Simulation summary

[PBEsol on HSE06 geometries] 4H-SiC [P63mc], vanadium (V, which isn't a vacancy) on Si's site next to interstitial H, 4H polytype, charge -2, spin 1, on the quasi-cubic site of Si, about Cs symmetry, nucleus: Si with 4 C at 1.83 to 1.90 Å, 3.16 Å from the atom with the most spin, mean of 3 alike (remark: the isotropic part lacks core polarization): isotropic hyperfine constant a(²⁹Si) = -23.9 MHz, anisotropic ²⁹Si hyperfine constant b (A∥ = a + 2b) = -0.56 MHz
[HSE] β-Si3N4 [P63/m], Hf on Si's site next to Si on N's site, charge 0, spin 1/2, on the N site with 3 Si at a mean 1.74 Å, about C1 symmetry, nucleus: Si with 4 N at 1.71 to 1.73 Å, 5.14 Å from the atom with the most spin (remark: the isotropic part lacks core polarization): isotropic hyperfine constant a(²⁹Si) = -10.9 MHz, anisotropic ²⁹Si hyperfine constant b (A∥ = a + 2b) = -0.85 MHz
[DD-PBE0 on HSE06 geometries] elemental silicon (Si), Au_Si-Cr_i pair, charge 0, spin 3/2, about C3v symmetry, nucleus: Si with 4 Si at 2.32 to 2.42 Å and 1 Cr at 2.51 Å, 2.51 Å from the atom with the most spin, mean of 3 alike (remark: may be spin-contaminated; sensitive to the k-mesh; the isotropic part lacks core polarization): isotropic hyperfine constant a(²⁹Si) = 9.09 MHz, anisotropic ²⁹Si hyperfine constant b (A∥ = a + 2b) = 1.57 MHz